Ti2TaRu4Al [R3m] was studied in vdW-DF-cx, where its density of electronic states g(E) within roughly 0.4 eV on either side of the Fermi level equals 0.182 states/eV per atom.
Hf3Zr2S8Te2 [Cm] was studied in HSE06+D3, where its average spacing between adjacent layers equals 6.369 Å.
A neutral Cu antisite on the Sn site in Ag2CuSn [P4/mmm] (supercell size: 32 atoms, reference: pure elements) was studied in r2SCAN+SOC (remark: doubtful), where its ΔE_f equals 0.1 eV.
The (11-20) surface of Hf2PdNi3Al2 [P3m1] (6.1 Å film) was studied in r2SCAN+rVV10, where its density of electronic states g(E) within roughly 0.2 eV on either side of the Fermi level equals 0.800 states/eV per atom.
Within GGA-PBEsol, the (110) facet of cesium hexachlororuthenate(IV) [Fm-3m] (10.7 Å thick) is found to have a net magnetization of 0.2 μ_B/atom.
Within r²SCAN, Au substituting for Ru in Ru2IrCuAl2 [P4/mmm] (1 in 8) is found to have a density of electronic states g(E) within roughly 0.4 eV on either side of the Fermi level of 0.780 states/eV per atom.
La4Te3S [R-3m] was studied in r2SCAN+rVV10, where its density of electronic states g(E) within roughly 0.4 eV on either side of the Fermi level equals 0.599 states/eV per atom.
Sc2FeZnC [C2/m] was studied in r²SCAN, where its density of electronic states g(E) within roughly 0.4 eV on either side of the Fermi level equals 0.346 states/eV per atom.